Relaxed structures from a DFT study of Ru(tmm)(CO)3 adsorbed on Ru(0001) precovered with 7.5 CO per nm²

They can include metastable forms and reference structures, such as a clean host or a free molecule. Learned potentials proposed many of the starting structures, and made any amorphous part.

A slab (C19H6O15Ru101), relaxed in rev-vdW-DF2 with the first 50 atoms held:
141
Lattice="13.5531 0 0 -6.7765 11.7373 0 0 0 30" pbc="T T F"
Ru 0 1.565 6
Ru 2.711 1.565 6
Ru 5.421 1.565 6
Ru 8.132 1.565 6
Ru 10.842 1.565 6
Ru -1.355 3.912 6
Ru 1.355 3.912 6
Ru 4.066 3.912 6
Ru 6.777 3.912 6
Ru 9.487 3.912 6
Ru -2.711 6.26 6
Ru 0 6.26 6
Ru 2.711 6.26 6
Ru 5.421 6.26 6
Ru 8.132 6.26 6
Ru -4.066 8.607 6
Ru -1.355 8.607 6
Ru 1.355 8.607 6
Ru 4.066 8.607 6
Ru 6.776 8.607 6
Ru -5.421 10.955 6
Ru -2.711 10.955 6
Ru 0 10.955 6
Ru 2.711 10.955 6
Ru 5.421 10.955 6
Ru 1.355 0.782 8.138
Ru 4.066 0.782 8.138
Ru 6.777 0.782 8.138
Ru 9.487 0.782 8.138
Ru 12.198 0.782 8.138
Ru 0 3.13 8.138
Ru 2.711 3.13 8.138
Ru 5.421 3.13 8.138
Ru 8.132 3.13 8.138
Ru 10.843 3.13 8.138
Ru -1.355 5.477 8.138
Ru 1.355 5.477 8.138
Ru 4.066 5.477 8.138
Ru 6.777 5.477 8.138
Ru 9.487 5.477 8.138
Ru -2.711 7.825 8.138
Ru 0 7.825 8.138
Ru 2.711 7.825 8.138
Ru 5.421 7.825 8.138
Ru 8.132 7.825 8.138
Ru -4.066 10.172 8.138
Ru -1.355 10.172 8.138
Ru 1.355 10.172 8.138
Ru 4.066 10.172 8.138
Ru 6.777 10.172 8.138
Ru 0.009 1.554 10.272
Ru 2.699 1.566 10.254
Ru 5.44 1.573 10.263
Ru 8.143 1.559 10.265
Ru 10.843 1.578 10.275
Ru -1.37 3.907 10.265
Ru 1.385 3.924 10.264
Ru 4.07 3.893 10.262
Ru 6.766 3.93 10.256
Ru 9.497 3.901 10.254
Ru 0.008 6.243 10.267
Ru -2.69 6.263 10.259
Ru 2.701 6.272 10.269
Ru 5.441 6.264 10.272
Ru 8.122 6.252 10.26
Ru -4.066 8.591 10.255
Ru -1.352 8.623 10.258
Ru 1.377 8.604 10.251
Ru 4.065 8.583 10.257
Ru 6.79 8.608 10.266
Ru -0.01 10.949 10.273
Ru 5.427 10.95 10.263
Ru -5.415 10.965 10.264
Ru -2.694 10.955 10.259
Ru 2.716 10.968 10.252
Ru 6.788 0.789 12.317
Ru 2.718 3.127 12.318
Ru 5.427 3.138 12.314
Ru -1.35 5.47 12.314
Ru 1.372 5.474 12.319
Ru 6.786 5.464 12.32
Ru -2.701 7.818 12.308
Ru 2.729 7.815 12.326
Ru -1.352 10.162 12.329
Ru 1.373 0.784 12.364
Ru 4.095 0.805 12.438
Ru 9.483 0.78 12.38
Ru 8.106 3.126 12.43
Ru 10.855 3.144 12.387
Ru 0.042 3.168 12.432
Ru 4.08 5.477 12.441
Ru 9.522 5.491 12.438
Ru 0.003 7.801 12.44
Ru 5.407 7.808 12.376
Ru 8.168 7.801 12.379
Ru 4.039 10.137 12.399
Ru -4.011 10.152 12.416
Ru 1.34 10.196 12.427
Ru 12.241 0.765 12.453
Ru 6.792 10.187 12.451
C 10.923 1.543 13.817
C 6.817 8.633 13.807
C 6.694 11.693 13.94
C 0.916 10.584 14.239
C 4.266 1.109 14.303
C 7.865 3.01 14.311
C 0.156 3.344 14.323
C 4.09 5.492 14.335
C 9.694 5.644 14.318
C -0.042 7.538 14.316
C -3.839 10 14.305
C 3.931 9.972 14.298
O 10.743 1.646 14.991
O 6.8 8.417 14.979
O 0.121 0.054 15.1
O 4.37 1.281 15.443
O 3.89 9.889 15.447
O 0.675 10.789 15.355
O 7.722 2.939 15.455
O 0.214 3.434 15.473
O 4.104 5.503 15.491
O 9.8 5.731 15.467
O -0.07 7.382 15.463
O -3.744 9.91 15.452
H -1.756 5.957 17.739
H -1.977 4.137 17.99
C -1.481 5.06 18.296
C -0.179 4.984 18.893
H 0.098 7.147 18.87
C 0.329 6.225 19.404
H -0.418 2.891 19.46
C 0.043 3.842 19.731
H 1.261 6.22 19.97
H 0.966 3.78 20.308
Ru -1.422 5.363 20.532
C -2.482 6.96 20.573
O -3.103 7.931 20.553
C 10.713 4.147 20.978
O 9.871 3.395 21.204
C -0.693 5.535 22.301
O -0.222 5.633 23.347
